Relaxed structures from a DFT study of Mg on Ga's site near the interface of amorphous Al2O3 on amorphous InGaZnO4

They can include metastable forms and reference structures, such as a clean host or a free molecule. Learned potentials proposed many of the starting structures, and made any amorphous part.

A periodic cell (Al52Ga19In20MgO158Zn20, charge -1), relaxed in HSE06:
270
Lattice="11 0 0 0 11 0 0 0 25.6374" pbc="T T T"
O 7.613 9.456 0.197
O 0.252 9.927 0.181
Mg 8.258 3.561 0.473
In 2.627 3.98 0.479
O 5.693 7.233 0.62
Zn 6.977 0.222 0.684
Zn 3.576 0.554 0.66
Ga 5.729 5.348 1.018
In 3.568 7.554 1.068
O 1.396 7.745 1.121
In 9.431 9.076 1.07
O 6.016 3.203 1.185
In 0.01 6.139 1.179
O 9.225 5.063 1.281
O 3.886 5.414 1.28
O 3.162 2.235 1.632
Zn 0.03 2.996 1.59
O 3.31 9.836 1.593
O 0.559 0.92 1.698
Zn 1.408 9.833 1.844
O 9.285 2.311 1.922
O 1.084 4.478 2.168
O 5.8 0.277 2.345
O 8.718 10.579 2.438
O 9.612 7.542 2.532
Ga 5.763 2.096 2.564
Ga 10.128 0.684 2.815
O 6.413 5.601 2.832
Zn 8.492 5.803 2.939
O 4.28 7.714 3.077
Ga 2.831 2.034 3.413
O 0.316 9.755 3.448
In 4.232 9.893 3.479
Zn 8.792 2.929 3.68
O 1.019 6.709 3.699
O 7.108 2.074 3.848
O 4.584 2.705 3.877
Zn 5.002 4.704 3.936
Ga 10.737 8.038 3.929
Ga 1.386 4.883 3.973
In 7.349 10.903 4.138
O 2.902 0.385 4.16
Zn 2.835 7.151 4.238
In 6.004 7.344 4.284
O 1.646 3.018 4.368
O 9.324 4.59 4.355
O 5.978 9.399 4.445
O 10.098 1.468 4.515
O 3.225 5.215 4.572
Zn 1.501 10.22 4.934
O 7.863 6.932 5.047
O 2.9 8.861 5.111
Ga 5.719 2.43 5.48
O 6.16 4.246 5.523
O 8.68 10.069 5.531
Zn 0.121 2.969 5.665
O 10.609 8.123 5.742
O 0.877 4.916 5.898
O 6.575 0.9 5.957
In 8.212 5.059 5.995
O 5.045 6.867 6.13
In 9.767 0.533 6.445
In 2.8 4.041 6.37
O 4.156 2.34 6.581
In 8.647 8.242 6.585
Zn 0.265 6.547 6.692
O 0.811 10.743 6.707
In 3.831 8.319 6.899
Zn 2.753 0.938 7.055
O 9.753 2.595 7.064
O 1.508 2.531 7.175
O 4.159 10.404 7.277
Zn 5.609 5.417 7.379
O 9.387 6.324 7.397
O 1.722 7.697 7.604
In 6.38 10.821 7.665
O 7.415 4.431 7.808
O 7.069 8.828 7.844
Ga 0.814 9.312 7.886
O 3.985 4.498 8.018
O 8.45 0.423 8.139
In 8.094 2.55 8.503
Ga 4.418 2.712 8.547
O 6.088 1.885 8.666
O 10.138 9.065 8.657
In 0.246 3.009 8.791
Zn 8.557 5.501 9.029
O 4.183 8.336 9.003
O 3.332 1.17 9.097
Ga 3.88 10.232 9.163
O 5.906 6.119 9.278
O 1.97 9.776 9.328
O 10.963 1.117 9.608
O 9.441 3.784 9.64
Zn 2.254 7.605 9.567
In 6.271 8.143 9.643
O 5.682 10.383 9.794
O 1.66 3.888 10.012
In 9.376 10.907 9.961
Zn 1.675 0.515 10.133
Ga 9.986 7.897 10.143
O 8.33 7.045 10.236
O 4.513 3.428 10.37
Ga 4.688 5.286 10.354
O 0.489 6.923 10.399
Zn 6.144 1.235 10.558
O 8.097 1.476 10.595
O 3.215 6.429 10.758
Ga 2.863 3.015 11.182
O 9.747 9.364 11.309
In 1.192 5.318 11.596
O 2.195 1.404 11.723
In 9.214 2.825 11.717
O 3.378 9.346 11.868
O 5.44 5.92 12.022
Zn 7.543 6.247 11.966
Ga 4.22 7.505 11.986
O 5.888 8.475 11.955
O 5.264 1.204 12.247
O 10.954 3.682 12.258
O 8.122 4.492 12.394
Zn 4.994 10.319 12.4
O 2.845 4.258 12.506
O 10.146 1.088 12.815
Ga 0.97 1.256 13.077
Ga 9.795 8.918 13.101
O 8.297 7.738 13.211
Zn 4.36 4.885 13.433
O 0.548 8.264 13.436
Ga 2.291 9.099 13.355
O 3.277 7.337 13.527
O 0.602 5.598 13.645
Ga 5.943 2.021 13.706
O 7.79 2.164 13.8
Ga 6.687 8.419 13.762
O 1.547 10.737 13.945
O 5.881 3.825 14.026
Al 0.073 3.979 14.04
Al 7.77 4.034 14.059
O 6.25 10.167 14.079
O 1.048 2.538 14.341
O 9.495 9.918 14.591
Al 0.661 6.96 14.656
In 9.316 1.052 14.796
O 9.464 3.801 14.84
O 7.486 5.554 15.037
O 3.114 9.205 15.128
O 5.758 7.583 15.223
Al 3.658 7.483 15.338
O 5.329 1.43 15.39
O 4.145 5.676 15.358
O 10.211 7.213 15.605
O 1.988 6.75 15.749
Al 1.958 10.415 15.69
Al 6.199 10.909 15.68
Al 5.849 5.654 15.825
O 3.094 3.388 15.863
Al 9.842 8.949 16.039
Al 1.422 2.512 16.097
O 0.688 4.254 16.131
Al 2.469 5.033 16.106
Al 8.649 6.467 16.061
O 7.84 0.289 16.225
O 2.252 0.984 16.33
O 10.549 1.862 16.447
Al 4.612 2.736 16.437
O 8.207 8.226 16.367
O 0.464 9.643 16.397
Al 9.851 3.563 16.665
O 5.77 4.073 16.787
O 5.542 9.725 16.795
Al 6.526 8.192 16.929
O 8.099 2.781 17.236
O 8.947 5.12 17.194
O 3.976 7.641 17.298
O 6.68 6.364 17.357
Al 7.312 4.293 17.624
O 2.73 10.134 17.693
Al 7.916 1.13 17.779
Al 4.2 9.29 17.846
O 4.301 1.905 17.945
O 2.542 5.203 17.873
O 1.549 2.565 18.077
Al 0.987 9.558 18.112
Al 2.637 1.031 18.163
Al 2.756 6.862 18.354
O 10.328 3.493 18.507
O 6.5 0.513 18.641
Al 1.167 4.295 18.637
O 1.387 7.919 18.571
O 10.214 9.074 18.609
Al 10.904 1.782 18.666
O 6.754 8.468 18.705
O 0.882 0.197 18.838
O 9.345 0.798 18.755
O 0.125 5.724 18.905
Al 7.22 6.759 19.143
Al 9.472 5.019 19.242
O 7.49 4.707 19.333
O 8.954 6.803 19.338
Al 10.706 7.412 19.295
Al 5.123 1.472 19.482
O 4.565 9.317 19.62
Al 9.499 10.296 19.672
Al 6.393 9.937 19.789
O 3.345 0.838 19.896
O 3.489 6.727 19.959
O 1.909 4.242 20.336
O 5.964 6.354 20.332
O 0.476 1.916 20.461
O 5.984 2.773 20.451
O 8.006 10.155 20.499
Al 0.992 0.196 20.729
Al 4.875 7.738 20.747
Al 6.164 4.593 20.788
O 2.049 9.732 20.829
O 5.578 0.317 20.867
O 9.79 4.679 20.973
O 0.114 7.451 21.016
Al 3.758 10.404 20.962
Al 2.975 5.464 21.069
O 10.449 10.392 21.102
O 6.236 8.748 21.428
Al 1.339 3.006 21.477
O 4.396 4.551 21.645
Al 6.61 1.621 21.81
Al 0.089 5.762 21.841
Al 1.66 8.167 21.774
O 3.642 8.314 21.981
O 1.87 6.307 22.15
Al 7.605 9.599 22.129
O 8.257 2.304 22.212
O 7.192 4.842 22.292
Al 8.855 4.15 22.392
O 1.039 0.45 22.531
O 2.73 2.442 22.482
O 0.549 4.023 22.642
O 3.889 10.929 22.757
Al 4.176 3.343 22.923
Al 10.62 10.239 22.883
O 6.988 0.076 22.975
O 9.07 9.062 22.985
O 5.636 2.367 23.127
O 9.839 5.94 23.116
Al 2.5 0.855 23.295
O 0.77 8.846 23.275
O 5.05 6.5 23.509
Al 4.16 7.955 23.615
Al 6.57 5.755 23.695
Al 5.373 10.86 23.74
Al 9.301 7.454 23.772
Al 8.746 1.752 23.851
O 10.024 0.538 24.143
O 9.337 3.516 24.099
O 7.597 7.147 24.186
O 5.384 9.149 24.231
Al 0.076 3.971 24.312
O 4.09 3.452 24.686
O 2.844 8.072 24.752
O 2.168 0.579 24.953
Al 5.787 2.665 25.02
Al 1.048 8.407 25.024
O 6.617 4.625 25.067
O 5.224 0.822 25.231
O 7.561 1.872 25.177
O 1.031 5.131 25.217
O 10.27 7.651 25.247
Al 6.579 8.232 25.165
O 0.518 2.59 25.331
Al 0.46 0.765 25.461

A periodic cell (Al104Ga39In40MgO316Zn40, charge +1), relaxed in HSE06:
540
Lattice="11 11 0 -11 11 0 0 0 25.6374" pbc="T T T"
O -3.412 9.424 0.187
O 7.588 9.478 0.221
O 0.273 9.892 0.231
Mg -2.928 14.674 0.155
O 0.249 20.884 0.212
Ga -2.656 3.723 0.28
In 2.593 3.952 0.478
In 2.644 14.995 0.453
O 5.683 7.257 0.601
Zn -4.14 11.148 0.605
Zn 6.874 11.218 0.64
O -5.26 7.186 0.656
Zn -7.474 11.542 0.667
Zn 3.502 11.568 0.655
In 3.587 7.537 1.031
In -7.371 7.559 1.05
In -1.587 9.034 1.023
Ga -5.305 16.368 1.004
In -1.591 20.062 1.046
Ga -5.288 5.308 1.079
O -2.006 5.3 1.067
In -0.037 6.107 1.124
O 1.405 7.679 1.074
O -5.064 14.184 1.102
O 1.435 18.746 1.126
O 3.854 5.408 1.25
O 5.785 14.215 1.187
O 3.859 16.43 1.274
In 0.108 17.148 1.279
O -1.833 15.94 1.45
O -1.893 2.659 1.608
Zn 0.019 2.853 1.608
O -7.651 9.801 1.571
O 3.338 9.822 1.57
O -7.907 13.219 1.633
O 2.917 13.216 1.638
Zn 0.243 13.883 1.6
O 0.408 0.913 1.716
O 0.126 11.994 1.652
O -1.695 14.498 1.7
Zn 1.472 9.577 1.8
Zn -9.532 9.694 1.807
O 0.946 4.448 2.17
O 1.049 15.483 2.231
O -5.225 11.246 2.289
O 5.822 11.281 2.333
O -1.307 7.494 2.502
O -2.178 10.46 2.492
O 8.835 10.504 2.521
Ga -5.102 13.071 2.512
O -1.327 18.455 2.508
Ga 5.862 13.101 2.58
O -4.582 16.59 2.809
O -4.596 5.555 2.864
Zn -2.536 5.779 2.926
O -6.667 7.712 3.068
O 4.311 7.711 3.05
Ga -0.642 11.222 3.114
Ga 10.387 11.274 3.092
Zn -2.565 16.882 3.188
In -6.697 9.885 3.447
In 4.29 9.889 3.443
Ga -8.085 13.025 3.434
Zn -2.11 2.851 3.516
O 0.451 9.704 3.473
O -3.577 12.918 3.505
Ga 2.874 13.038 3.46
O 0.429 20.702 3.491
O 1.115 6.706 3.674
Zn -2.021 13.895 3.691
O 1.085 17.705 3.668
O 7.212 13.029 3.816
Ga 1.408 4.864 3.939
Ga -0.221 7.943 3.931
O -6.285 13.629 3.852
O 4.629 13.658 3.877
Zn -5.933 15.658 3.942
Ga -0.228 18.967 3.949
Zn 5.035 15.67 3.999
Ga 1.418 15.872 4.022
In -3.585 10.872 4.103
In 7.4 10.894 4.149
O -8.067 11.345 4.106
O 2.914 11.346 4.107
Zn 2.914 18.121 4.242
O -1.675 4.542 4.264
Zn 2.917 7.111 4.256
In -4.959 7.332 4.297
In 5.991 7.335 4.308
O 1.714 3.007 4.376
O -4.961 9.392 4.44
O 6.034 9.384 4.414
O 1.677 14.008 4.423
O -1.61 15.577 4.403
O -0.84 1.45 4.484
O 3.278 5.169 4.535
O -0.814 12.438 4.481
O 3.257 16.193 4.59
O -3.083 6.901 5.01
Zn -9.358 10.187 5.024
Zn 1.639 10.172 5.036
O -3.116 17.875 5.006
O -8.018 8.821 5.12
O 3 8.822 5.122
O -2.225 10.089 5.513
O 8.764 10.076 5.532
Ga 5.698 13.397 5.534
O -4.743 15.155 5.47
O 6.196 15.186 5.537
Ga -5.355 13.415 5.565
Zn 0.144 2.979 5.664
O -0.353 8.11 5.717
Zn 0.17 13.999 5.742
O -0.39 19.079 5.731
O 0.888 4.93 5.851
O -4.384 11.932 5.861
O 6.561 11.864 5.94
O 0.915 15.946 5.925
In -2.73 5.003 5.959
O -5.921 6.839 6.128
In -2.747 15.991 6.051
O 5.067 6.838 6.151
In 2.792 4.052 6.363
In 2.821 15.061 6.425
In -1.206 11.56 6.501
In 9.79 11.557 6.502
In -2.32 8.235 6.567
O -6.899 13.316 6.583
O 4.133 13.332 6.603
In -2.332 19.241 6.605
Zn 0.303 6.553 6.715
O -10.151 10.744 6.72
O 0.847 10.749 6.725
Zn 0.283 17.554 6.762
In -7.11 8.306 6.922
In 3.873 8.313 6.944
O -1.274 2.618 7.018
O -1.292 13.632 7.015
Zn -8.3 11.946 7.137
Zn 2.735 11.953 7.144
O 1.482 2.564 7.191
O 1.498 13.568 7.241
O -6.819 10.412 7.274
O 4.156 10.405 7.307
Zn -5.335 5.418 7.405
O -1.579 6.313 7.363
O -1.614 17.315 7.407
Zn -5.375 16.458 7.467
O 1.742 7.712 7.615
In -4.611 10.836 7.61
O 1.738 18.711 7.613
In 6.383 10.824 7.684
O -3.549 4.454 7.793
O -3.928 8.831 7.783
O 7.059 8.811 7.821
O -3.611 15.453 7.848
Ga 0.835 9.327 7.934
Ga 0.836 20.326 7.932
O 4 4.491 7.982
O 4.029 15.505 8.039
O -2.558 11.438 8.141
O 8.451 11.432 8.158
In -2.913 13.564 8.53
In 8.099 13.572 8.514
O -4.922 12.889 8.618
Ga -6.59 13.73 8.574
Ga 4.429 13.723 8.592
O -0.857 20.06 8.639
O -0.855 9.072 8.65
O 6.097 12.898 8.663
In 0.257 3.032 8.832
In 0.251 14.039 8.867
Zn -2.414 5.527 9.016
O -6.79 8.339 9.01
O 4.205 8.338 9.035
O -7.661 12.177 9.109
O 3.347 12.176 9.131
Zn -2.45 16.52 9.069
Ga -7.089 10.235 9.167
Ga 3.897 10.233 9.201
O -5.067 6.133 9.289
O 5.912 6.133 9.339
O -9.001 9.784 9.346
O 1.987 9.782 9.362
O -0.01 1.086 9.523
O -0.026 12.089 9.528
O -1.546 3.799 9.635
Zn 2.27 7.604 9.59
In -4.689 8.162 9.633
O -1.561 14.799 9.643
Zn 2.269 18.602 9.579
In 6.3 8.164 9.68
O -5.277 10.389 9.753
O 5.715 10.393 9.789
O 1.681 3.91 10.026
In -1.629 10.929 9.987
In 9.381 10.946 10.001
O 1.682 14.919 10.04
O -2.657 7.072 10.22
Ga -0.998 7.919 10.157
Zn -9.317 11.51 10.163
Zn 1.673 11.522 10.158
O -2.666 18.079 10.247
Ga -1.003 18.919 10.153
Ga 4.712 5.3 10.442
O 0.5 6.936 10.399
O -6.479 14.445 10.378
O 4.524 14.445 10.399
Ga 4.71 16.307 10.371
O 0.493 17.931 10.393
Zn -4.856 12.219 10.539
Zn 6.153 12.243 10.573
O -2.908 12.509 10.581
O 8.101 12.516 10.594
O 3.228 6.442 10.789
O 3.23 17.439 10.764
Ga 2.869 3.031 11.203
Ga 2.874 14.039 11.22
O -1.245 9.385 11.316
O -1.24 20.387 11.311
In 1.204 5.343 11.621
In 1.185 16.337 11.625
O -8.819 12.427 11.729
O 2.177 12.431 11.728
In -1.806 2.855 11.752
In -1.823 13.831 11.777
O -5.106 8.498 11.946
O -7.621 9.368 11.863
O 3.382 9.371 11.878
O -5.551 5.943 12.034
Zn -3.455 6.281 11.969
Ga -6.77 7.528 11.986
Ga 4.225 7.533 12.014
O 5.893 8.497 11.964
Zn -3.448 17.285 12.004
O 5.446 5.946 12.084
O -5.739 12.214 12.225
O -0.054 3.713 12.256
O 5.259 12.224 12.251
O -0.064 14.69 12.267
O -2.884 4.526 12.4
Zn -6.017 10.334 12.431
O -2.896 15.52 12.403
O 2.857 4.276 12.517
Zn 4.98 10.344 12.45
O 2.835 15.28 12.539
O -0.866 1.101 12.797
O -0.871 12.077 12.797
Ga 0.955 1.272 13.085
Ga -1.208 8.943 13.12
Ga 0.95 12.266 13.079
Ga -1.204 19.945 13.113
O -2.704 7.763 13.208
O -2.704 18.769 13.22
Ga -8.715 9.11 13.349
O 0.539 8.276 13.442
Ga 2.281 9.111 13.36
Zn 4.359 15.917 13.443
O 0.541 19.278 13.433
Zn 4.349 4.901 13.481
O 3.26 7.359 13.54
O 3.271 18.353 13.518
O 0.614 5.614 13.667
Ga -5.061 13.029 13.689
Ga 5.936 13.047 13.712
O 0.571 16.617 13.651
Ga -4.316 8.435 13.764
Ga 6.686 8.441 13.783
O -3.207 13.179 13.762
O 7.788 13.19 13.786
O -9.466 10.75 13.934
O 1.536 10.751 13.938
Al 0.057 4.003 14.042
O -5.127 14.826 14.034
O 5.878 14.85 14.029
Al -3.241 4.065 14.064
O -4.762 10.183 14.076
O 6.237 10.187 14.089
Al 0.056 14.996 14.059
Al -3.254 15.058 14.069
O 1.024 2.558 14.343
O 1.012 13.538 14.348
O -1.511 9.933 14.615
O 9.482 9.941 14.601
Al 0.649 6.983 14.676
Al 0.642 17.981 14.663
O -1.548 3.824 14.844
In -1.697 12.061 14.8
In 9.299 12.067 14.8
O -1.564 14.809 14.846
O -3.525 5.578 15.045
O -3.533 16.581 15.045
O -7.893 9.223 15.12
O 3.114 9.233 15.132
O -5.256 7.6 15.218
O 5.746 7.609 15.237
Al -7.354 7.499 15.331
O 4.133 5.703 15.373
Al 3.645 7.51 15.353
O -5.685 12.448 15.371
O 5.314 12.452 15.389
O 4.13 16.693 15.358
O -0.8 7.231 15.626
O -0.804 18.236 15.615
Al -9.053 10.432 15.678
Al 1.948 10.436 15.681
Al -4.824 10.927 15.676
Al 6.178 10.931 15.688
O 1.976 17.767 15.746
Al -5.166 5.669 15.825
O 1.978 6.776 15.771
Al -5.165 16.694 15.845
O 3.078 3.412 15.853
O 3.075 14.401 15.858
Al 1.408 2.531 16.096
Al 2.456 5.054 16.116
Al -2.365 6.487 16.074
Al -1.168 8.967 16.077
Al 1.409 13.524 16.099
O 0.666 15.267 16.111
Al 2.453 16.046 16.096
Al -2.365 17.49 16.068
Al -1.174 19.972 16.058
O 0.675 4.269 16.158
O -3.185 11.316 16.217
O 7.818 11.31 16.23
O -8.761 12.003 16.315
O 2.244 11.999 16.331
O -0.47 1.873 16.448
O -2.813 8.243 16.374
O 8.189 8.248 16.372
O 0.47 9.655 16.39
Al -6.398 13.762 16.416
Al 4.591 13.752 16.44
O 0.457 20.658 16.383
O -0.47 12.874 16.462
Al -1.166 3.573 16.668
Al -1.172 14.577 16.666
O -5.474 9.743 16.794
O 5.532 9.75 16.811
O -5.247 15.1 16.787
O 5.749 15.088 16.785
Al -4.496 8.206 16.924
Al 6.515 8.22 16.945
O -2.073 5.131 17.204
O -2.922 13.803 17.237
O 8.08 13.796 17.243
O -2.071 16.14 17.202
O -7.043 7.656 17.29
O 3.966 7.664 17.312
O -4.342 6.378 17.358
O -4.336 17.391 17.372
Al -3.713 4.305 17.623
Al -3.709 15.313 17.625
O -8.286 10.155 17.685
O 2.724 10.156 17.712
Al -6.822 9.303 17.832
Al 7.895 12.145 17.785
Al -3.108 12.151 17.77
O 2.535 5.216 17.885
Al 4.191 9.312 17.859
O -6.711 12.925 17.923
O 2.516 16.21 17.864
O 4.288 12.922 17.953
O 1.533 2.57 18.077
Al 0.985 9.575 18.103
Al -8.375 12.049 18.143
O 1.533 13.577 18.075
Al 0.971 20.57 18.093
Al 2.627 12.046 18.165
Al 2.729 17.872 18.333
Al 2.74 6.88 18.356
O -0.686 3.5 18.506
O -0.688 14.509 18.503
Al 1.141 4.307 18.615
O 1.371 7.939 18.583
O -0.816 9.084 18.558
O -4.522 11.531 18.639
Al -0.121 12.79 18.639
Al 1.147 15.303 18.636
O 1.37 18.938 18.575
O -0.814 20.078 18.577
Al -0.115 1.783 18.656
O -4.285 8.478 18.707
O 6.744 8.492 18.726
O 6.484 11.528 18.664
O -1.683 11.808 18.744
O -10.139 11.193 18.839
O 0.857 11.209 18.832
O 9.324 11.803 18.755
O 0.105 5.742 18.884
O 0.112 16.737 18.912
Al -3.804 6.771 19.138
Al -1.549 5.037 19.21
Al -1.545 16.035 19.231
Al -3.794 17.78 19.151
O -3.54 4.728 19.332
O -2.069 6.822 19.326
Al -0.318 7.426 19.271
O -3.537 15.723 19.337
O -2.061 17.816 19.348
Al -0.31 18.426 19.291
Al -5.896 12.499 19.458
Al 5.104 12.482 19.492
O -6.466 9.338 19.616
O 4.559 9.341 19.638
Al -1.534 10.296 19.637
Al 9.48 10.294 19.657
Al -4.636 9.955 19.77
Al 6.382 9.962 19.807
O 3.344 11.846 19.904
O -7.673 11.873 19.876
O 3.467 17.727 19.936
O 3.469 6.746 19.97
O 1.864 4.254 20.34
O -5.049 6.376 20.349
O 5.95 6.377 20.347
O 1.884 15.24 20.337
O -5.045 13.79 20.45
O 0.445 1.9 20.458
O -3.023 10.152 20.48
O 7.997 10.173 20.516
O 0.439 12.923 20.453
O 5.974 13.796 20.453
Al -6.159 7.754 20.716
Al -10.036 11.184 20.723
Al 0.945 11.207 20.715
Al 4.862 7.759 20.752
O 2.005 9.748 20.817
Al -4.857 15.61 20.774
Al 6.153 15.615 20.778
O -1.23 4.692 20.939
O -8.945 9.74 20.855
Al -7.259 10.454 20.925
O -5.45 11.336 20.861
O 5.588 11.343 20.91
O 0.083 7.458 21
Al 3.713 10.4 20.967
O -1.238 15.686 20.967
O 0.1 18.457 21.017
Al 2.948 5.471 21.06
O -0.588 10.381 21.073
Al 2.954 16.468 21.051
O -0.563 21.356 21.089
O -4.815 8.77 21.438
Al 1.304 2.997 21.458
O 6.218 8.777 21.463
Al 1.301 14.009 21.471
O 4.366 4.56 21.647
O 4.379 15.561 21.637
Al 1.633 8.171 21.742
Al 0.063 5.762 21.798
Al -4.429 12.627 21.791
Al 6.61 12.665 21.786
Al 0.062 16.761 21.83
Al 1.657 19.151 21.77
O -7.384 8.221 21.993
O 3.609 8.362 21.96
O 1.833 6.304 22.145
Al -3.417 9.592 22.103
Al 7.603 9.62 22.143
O 1.839 17.281 22.15
O -2.776 13.295 22.202
O 8.261 13.343 22.23
O -3.819 4.827 22.301
O -3.833 15.848 22.29
Al -2.128 4.181 22.382
Al -2.176 15.139 22.368
O -10.012 11.438 22.541
O 0.978 11.451 22.528
O -8.314 13.425 22.481
O 2.685 13.442 22.493
O 0.462 3.977 22.626
O 0.497 15.009 22.645
O -7.152 10.905 22.735
Al -0.417 10.218 22.845
O 3.842 10.945 22.761
Al -6.864 14.333 22.896
Al 4.147 14.334 22.888
Al -0.397 21.219 22.871
O -1.956 9.042 22.958
O 9.066 9.07 23.004
O -4.032 11.065 22.977
O 7.049 11.133 23.026
O -1.205 5.909 23.081
O 5.596 13.332 23.123
O -5.402 13.359 23.118
O -1.177 16.936 23.125
O 0.745 8.845 23.252
Al -8.541 11.829 23.297
Al 2.437 11.852 23.301
O 0.744 19.819 23.285
O 5.037 6.579 23.471
O -5.963 6.421 23.636
Al -6.857 7.877 23.613
Al 4.151 8.036 23.588
Al -4.455 16.822 23.648
Al -4.419 5.721 23.709
Al -1.714 7.436 23.732
Al -5.666 10.783 23.689
Al 5.357 10.932 23.694
Al -2.317 12.692 23.825
Al 8.65 12.663 23.837
Al -1.694 18.457 23.771
O -1.04 11.482 24.145
O -1.726 14.511 24.102
O -1.686 3.513 24.184
O -3.406 7.12 24.17
O -5.641 9.091 24.23
O 5.385 9.217 24.214
O 9.976 11.511 24.172
O -3.408 18.188 24.177
Al 0.1 3.898 24.309
Al 0.037 14.94 24.31
O 2.842 8.109 24.735
O -6.961 14.419 24.667
O 4.076 14.481 24.654
O 2.832 19.024 24.75
Al 1.045 8.392 24.977
O -8.87 11.506 24.956
O 2.096 11.548 24.961
Al -5.338 13.551 24.993
Al 5.722 13.661 25.03
Al 1.048 19.375 25.012
O -4.304 4.575 25.108
Al 6.557 8.267 25.142
O -4.402 15.748 25.059
O 1.005 5.097 25.205
O -0.726 7.644 25.2
Al -4.432 8.18 25.153
O -5.841 11.754 25.184
O 5.173 11.838 25.232
O -3.493 12.844 25.166
O 7.496 12.954 25.183
O 0.568 2.54 25.323
O 0.483 13.545 25.285
O 0.961 16.092 25.278
O -0.745 18.596 25.289
Al 0.364 11.724 25.443
Al 0.415 0.719 25.465
